Crystal, Symmetry, Theory, Remark, Result
LiZnP, F-43m, DFT-r2SCAN, signs depend on the cell's orientation, second-harmonic coefficient (d14) -49.1 pm/V
beta-HgB4O7, -, DFT-r2SCAN, signs depend on the cell's orientation, second-harmonic coefficient (d32) -6.85 pm/V; second-harmonic coefficient (d33) 5.00 pm/V; second-harmonic coefficient (d31) -4.60 pm/V